Calculated properties

Mg2SiO4 (P-3m1) (+0.5% biaxial strain in the (0001) plane) was studied in evGW0@r2SCAN, where its calculated direct gap E_g,dir equals 8.025 eV. Experimentally, unstrained Mg2SiO4 (forsterite, Pnma) has a band gap of 8.4 eV (single crystal).
Fr2Ga2Bi2O (C2/m) was studied in DFT (r2SCAN), where its calculated direct gap E_g,dir equals 0.422 eV.
Mg6HgSe3Te4 (R3m) was studied in hybrid DFT (HSE06), where its calculated direct gap E_g,dir equals 1.574 eV.
Cs4Au2SbP (Amm2) was studied in r2SCAN50, where its calculated direct gap E_g,dir equals 3.624 eV.
Within HSE06+D3(BJ), Sn2PtS4Se2 (C2/m) (-1% biaxial strain in the (100) plane) is found to have a calculated direct gap E_g,dir of 1.898 eV.
Within LC-ωPBE, In2AlAsSb2 (P3m1) is found to have a calculated direct gap E_g,dir of 4.614 eV.
Within hybrid DFT (HSE06), AgTlSe (Pnma) ((010)-plane biaxial strain: -0.8%) is found to have a calculated direct gap E_g,dir of 1.198 eV, an energy difference ΔE with respect to the unstrained lattice of 0.447 meV/atom and a mean in-plane stress (negative in compression) of -0.379 GPa.
Within AK13, wurtzite aluminum phosphide ((0001)-plane biaxial strain: -1.6%) is found to have a calculated direct gap E_g,dir of 3.844 eV. Experiment gives unstrained AlP (phase not stated) a smallest direct gap of 3.62 eV (77 K).